| Crystal | Case | Method | Remark | Result |
|---|---|---|---|---|
| amorphous HfO2 with 6.7 OH per nm² | tetrakis(dimethylamido)hafnium adsorbed on a full inhibitor layer of methanethiol (bound by MeSH + OH* → CH3S* + H2O; 3.3 per nm²), 1.19 nm² cell | r2SCAN+rVV10 | one patch of a glass that a learned potential made | shortest distance from the molecule's Hf to an inhibitor's S 3.19 Å; height of the precursor's Hf above the undisturbed layer's top heavy atom 0.2 Å; net Bader charge of the adsorbed molecule -0.01 e |
| substrate-free ZrO₂ film with a thickness of 5 cation layers, cut parallel to the (111) plane of the polar Pca21 crystal | polar direction c, at the film's own equilibrium in-plane lattice, areas of the bulk-truncated cell, no surface passivation | r2SCAN+rVV10 | not checked against measurements | polar displacement in the film's middle as a share of the bulk's (along the bulk's direction) 77 %; polar displacement of the cations relative to the anions in the film's middle (in-plane magnitude) 0.223 Å; polar displacement of the cations relative to the anions in the film's middle (toward the positive face) 0.071 Å |
| adsorbate-free Co(0001) | surface Co atom (bonded to 9 Co, and to N of the adsorbate; level with the adsorbate-free surface's top heavy atom) beside intact adsorbed pyrrole, at a coverage of 1.19/nm² | RPBE ΔSCF on r2SCAN+rVV10 geometries | its lab check passed, but had no case like this; its calibration, in a metal, may not carry over; about the mean of a spin-split line | core-level Co 2p3/2 binding energy (from the Fermi level, calibrated to one measured line) 778.18 eV |
| gas-phase reaction Ga(NH2)(NMe2)2 → Ga(NMe2)2 + NH2 | - | r2SCAN-D4//PBE0-D3(BJ) | not checked against measurements | bond dissociation enthalpy at 298 K 340.6 kJ/mol |
| transition state of hydrogen in-diffusion at the (101̄0) surface of ruthenium | H coverage 1.4 atoms/nm², between the most stable surface site and the most stable subsurface site up to 2.15 Å deep | rev-vdW-DF2 | - | vibrational frequency of H in the fixed host (lower of two modes across the path) 1590 cm⁻¹; vibrational frequency of H in the fixed host (higher of two modes across the path) 1652 cm⁻¹ |
| a-In-Zn-O (cation ratio In:Zn = 1:1) | Zn atom (bonded to 4 O; 3.58 Å from the defect) at interstitial H (charge -1; as a hydroxyl; nearest metals Zn at 2.5 Å, Zn at 2.5 Å, Zn at 2.6 Å, In at 2.6 Å and In at 2.6 Å) | DFT-r2SCAN | not checked against measurements; a learned potential made the glass; metals trap two of the electrons, and in HSE06 such forms are almost never as stable as charge +1; without the cell's charged background, about 0.2 eV higher per unit of positive charge; with the core hole its sign may differ | initial-state Zn 1s binding-energy shift (relative to its element's mean in the defect-free film) -0.06 eV; initial-state Zn 1s binding-energy shift (relative to the same atom without the defect) 0.04 eV |
| interstitial Ni impurity in hydrogenated silicon nitride dielectric (amorphous SiN:H, [H] = 20 at.%) | average of the lowest-energy sites of the cells | DD-PBE0 on r2SCAN geometries | not checked against measurements; the glass is a bond-switching model; the guest binds to a flaw of the glass in some cells; charge or spin leaves the guest in some cells | transition level above valence band (+3/+2) 0.08 eV |
| amorphous InGaZnO4 of low density (5.53 g/cm³) | Ga atom (neighbours O at 1.83, 1.85, 1.89 and 1.90 Å; nearest metal Ga at 2.66 Å; 2.74 Å from the defect) at an O vacancy (charge +2; the missing O was bonded to 1 In, 2 Ga and 1 Zn; nearest metals In at 2.4 Å, Ga at 2.5 Å, Zn at 2.5 Å, Ga at 2.7 Å and Ga at 3.3 Å) | DFT-r2SCAN | not checked against measurements; a learned potential made the glass; without the cell's charged background, about 0.2 eV higher per unit of positive charge; with the core hole its sign may differ | initial-state Ga 1s binding-energy shift (relative to its element's mean in the defect-free film) 0.41 eV; initial-state Ga 1s binding-energy shift (relative to the same atom without the defect) 0.52 eV |
| defect complex of an oxygen vacancy and an added fluorine atom near the a-HfO₂/a-InGaZnO₄ heterointerface | within non-crystalline InGaZnO₄, 1.0 Å from interface no. 1 | DFT-HSE06 | one site in one model; this method missed its lab check | isotropic In-115 hyperfine coupling of the atom with the most spin (charge state 0) 5951.1 MHz |
| clean copper (111) surface | reaction Hf(NEtMe)4 → C12H31HfN4* + H* (by C-H scission; Hf(NEtMe)4 = tetrakis(ethylmethylamido)hafnium) at a full inhibitor layer of ethanol (bound by EtOH → C2H5O* + ½ H2; 4.7 per nm²), 1.48 nm² supercell | r2SCAN+rVV10 | an unconfirmed saddle; the inhibitors move aside, over an unknown barrier | reacting C-H distance at the transition state 1.74 Å; reacting H-Cu distance at the transition state 1.59 Å; reacting C-Cu distance at the transition state 2.14 Å |
| (benzene)(1,3-cyclohexadiene)ruthenium adsorbed on Si(100)-(2×1), with one H on each dimer atom | intact molecule, surface coverage 0.85 nm^-2 | r2SCAN+rVV10 | - | net Bader charge on the adsorbate 0.00 e; vacuum level shift on adsorption -0.21 eV |
| monolayer HfS2 on a polar monolayer of α-In2Se3-type Ga2S3 | 1×1 on 1×1 cells, the polar layer strained to fit, as the polar layer's dipole switches from away from HfS2 to toward it | HSE06 on r2SCAN+rVV10 geometries | not checked against measurements | change in the conduction band offset (HfS2's edge minus the polar layer's) -1.653 eV; change in the mean electrostatic potential at HfS2's atoms relative to the polar layer's 1.604 V |